First-principles data

- TiTa<sub>2</sub>Ru<sub>3</sub> (P4/mmm): r²SCAN ρλ along the worst axis 10.2 ×10⁻¹⁶ Ω m²
- SrZn2GaSi (I4mm): r²SCAN ρλ along the worst axis 30.3 ×10⁻¹⁶ Ω m²
- Sc3Zn3Ga (Imm2): r²SCAN ρλ along the worst axis 86.8 ×10⁻¹⁶ Ω m²
- Ba2Sr3Ca2 (C2/m): r²SCAN ρλ along the worst axis 108 ×10⁻¹⁶ Ω m²
- CuMnHfS<sub>4</sub> (Imma): r²SCAN ρλ along the worst axis 907 ×10⁻¹⁶ Ω m²
- Ba2AuZn3 (Fmmm): r²SCAN ρλ along the worst axis 18.4 ×10⁻¹⁶ Ω m²
- Y<sub>3</sub>ZnGe<sub>3</sub> (C2/m): r²SCAN ρλ along the worst axis 57.8 ×10⁻¹⁶ Ω m², transport spin polarization 0.0 %
- BaMo<sub>6</sub>Se<sub>8</sub> Chevrel phase: r²SCAN ρλ along the worst axis 70.6 ×10⁻¹⁶ Ω m²
- La<sub>2</sub>Pd<sub>4</sub>Zn<sub>3</sub>Al (P-4m2): r²SCAN ρλ along the worst axis 28.2 ×10⁻¹⁶ Ω m²
- Cu<sub>5</sub>Zn<sub>2</sub>Al<sub>2</sub> (C2/m): r²SCAN ρλ along the worst axis 12.5 ×10⁻¹⁶ Ω m²
- YScCu<sub>2</sub>Ge<sub>2</sub> (P-3m1): r²SCAN ρλ along the worst axis 52.4 ×10⁻¹⁶ Ω m²
- LaPt<sub>2</sub>Al<sub>2</sub> (I4/mmm): r²SCAN ρλ along the worst axis 21.0 ×10⁻¹⁶ Ω m²
- Ca2Pd3Zn (R-3m): r²SCAN ρλ along the worst axis 21.2 ×10⁻¹⁶ Ω m²
- LaAuAl<sub>5</sub> (P4/mmm): r²SCAN ρλ along the worst axis 33.3 ×10⁻¹⁶ Ω m²
- PuPdPH (P-6m2): r²SCAN ρλ along the worst axis 66.6 ×10⁻¹⁶ Ω m², transport spin polarization 64 %
- Yb<sub>2</sub>ScSbO<sub>6</sub> (P2<sub>1</sub>/c): r²SCAN ρλ along the worst axis 248 ×10⁻¹⁶ Ω m²
- In3Se4 (C2/m): r2SCAN+rVV10 ρλ along the worst axis 152 ×10⁻¹⁶ Ω m²
- CuAl2-type iron digermanide: r²SCAN ρλ along the worst axis 47.4 ×10⁻¹⁶ Ω m²
- YCu6Al5 (Fddd): r²SCAN ρλ along the worst axis 28.1 ×10⁻¹⁶ Ω m²
- MnSb (Pmma): r²SCAN ρλ along the worst axis 66.7 ×10⁻¹⁶ Ω m²
- WRh<sub>5</sub>Pt<sub>2</sub> (I4/mmm): r²SCAN ρλ along the worst axis 14.3 ×10⁻¹⁶ Ω m²
- Sr<sub>2</sub>ZnAl<sub>4</sub>Si<sub>3</sub> (P-4m2): r²SCAN ρλ along the worst axis 118 ×10⁻¹⁶ Ω m²
- LaPd4Zn8 (I4/mmm): r²SCAN ρλ along the worst axis 22.6 ×10⁻¹⁶ Ω m²
- TaCuSi<sub>2</sub> (P4/nmm): r²SCAN ρλ along the worst axis 43.0 ×10⁻¹⁶ Ω m²